Calculated properties

crystal  symmetry  system  theory  remark  result
zirconium disulfide (ZrS2)  R-3m, No. 166  nanosheet, 2 layers  rVV10  -  directionally averaged hole effective mass (harmonic mean) 0.277 m₀
ordered W2.5Mo2.5Ge3  P1, No. 1  V_Ge (q = 0) defect (next to 5 Mo and 5 W), 32-atom cell, from the pure elements  PET-OMat-S (machine-learned potential)  -  formation enthalpy 1.87 eV
BaNbRhAs2  I-4m2  (100) surface, 6.1 Å film  r²SCAN+SOC  -  near-Fermi-level density of states (DOS, window half-width ≈ 0.2 eV) 0.626 states/eV per atom
NiMoTiHf(110) surface  P4mm, No. 99  11.2 Å film  HISS+SOC  doubtful: it includes the strain energy of another functional's geometry  surface formation energy 2.28 J/m2
ZnZr2Mg2  -  (001) slab, about 10 Å thick (on the ordered crystal's own axes), with Cd for the outermost Mg  DFT-LDA  -  theoretical bandgap 0.00 eV
ordered Nb0.75Ta0.25  Fmmm, No. 69  -  PET-OMAD-S (machine-learned potential)  -  volume per atom 17.6 Å3/atom
Au2PdHf(001) surface  Pmmn, No. 59  15.0 Å film  HSE06 hybrid DFT  -  theoretical bandgap 0.00 eV
Ga2STe2  Imm2  (100) surface, 12.3 Å film  HSE06 hybrid DFT  -  VBM depth below vacuum 6.06 eV